[DFT (PBEsol)] L12 Ag3Au, lattice parameters set to Ag3In values: average nearest-neighbor distance = 2.926 Å, mean distance between the gold site and the 12 closest atoms = 2.926 Å
[DFT (PBEsol)] RuTi (space group Pm-3m), on the lattice of RuAl: average nearest-neighbor distance = 2.577 Å, mean distance between the titanium site and the 8 closest atoms = 2.577 Å
[DFT (PBEsol)] cubic SZn, -2.4% [111] uniaxial strain, lateral dimensions fixed: average nearest-neighbor distance = 2.293 Å, d_min(S–first shell) = 2.293 Å, maximum first-shell S–neighbour separation r_max = 2.303 Å
[DFT (PBEsol)] CMo2NZr2 (space group I-4m2), lattice parameters set to Ti2Mo2CN values: average nearest-neighbor distance = 2.064 Å, mean distance between the zirconium site and the 3 closest atoms = 2.117 Å
[DFT (PBEsol)] w-BN (space group P63mc), +2% biaxial strain in the (10-10) plane, other dimensions held: average nearest-neighbor distance = 1.566 Å, d_min(B–first shell) = 1.566 Å, maximum first-shell B–neighbour separation r_max = 1.608 Å
[DFT (PBEsol)] ordered Hf0.5Ti0.5N (space group P-6m2), lattice parameters set to HfZrN2 values: average nearest-neighbor distance = 2.254 Å, mean distance between the titanium site and the 6 closest atoms = 2.242 Å
[DFT (PBEsol)] MgPd (space group Pm-3m), lattice parameters set to PdIn values: average nearest-neighbor distance = 2.812 Å, mean distance between the magnesium site and the 8 closest atoms = 2.812 Å
[r2SCAN meta-GGA] Cs2AgYCl6 (space group Fm-3m), on the lattice of Cs2AgSbCl6: average nearest-neighbor distance = 2.866 Å, mean distance between the yttrium site and the 6 closest atoms = 2.625 Å
[DFT (PBEsol)] AlGa2P3 (space group P3m1), lattice parameters set to Ga2AlAs3 values: average nearest-neighbor distance = 2.452 Å, mean distance between the phosphorus site and the 4 closest atoms = 2.454 Å
[DFT (PBEsol)] AlGeHSr (space group P3m1), (0001) plane strained biaxially by +2%, remaining dimensions unchanged: average nearest-neighbor distance = 2.146 Å, d_min(Sr–first shell) = 2.533 Å, maximum first-shell Sr–neighbour separation r_max = 2.533 Å
[DFT (PBEsol)] tetragonal C2Y, -3% [001] uniaxial strain, lateral dimensions fixed: average nearest-neighbor distance = 1.639 Å, d_min(C–first shell) = 1.290 Å, maximum first-shell C–neighbour separation r_max = 1.290 Å
[DFT (PBEsol)] Al2S3 (space group Cc) (remark: doubtful): average nearest-neighbor distance = 2.226 Å, unit-cell parameter a = 11.16 Å, lattice constant b = 6.405 Å, lattice parameter c = 6.975 Å, mean distance between the aluminum site and the 4 closest atoms = 2.270 Å
[DFT (PBEsol)] Ga2Al2P3As (space group P3m1), on the lattice of In2Al2P3As: average nearest-neighbor distance = 2.469 Å, mean distance between the gallium site and the 4 closest atoms = 2.468 Å
[DFT (PBEsol)] CaSb2Sn2 (space group P-3m1), lattice parameters set to CaZn2Sb2 values: average nearest-neighbor distance = 2.887 Å, mean distance between the tin site and the 4 closest atoms = 2.965 Å
[DFT (PBEsol)] NaNbS2 (space group P6_3/mmc), -1.5% [0001] uniaxial strain, lateral dimensions fixed: average nearest-neighbor distance = 2.551 Å, d_min(S–first shell) = 2.481 Å, maximum first-shell S–neighbour separation r_max = 2.481 Å
[r2SCAN meta-GGA] MgZnSe2 (space group R-3m), +1.12% shear strain between [11-20] and [0001]: average nearest-neighbor distance = 2.665 Å, d_min(Se–first shell) = 2.645 Å, maximum first-shell Se–neighbour separation r_max = 2.727 Å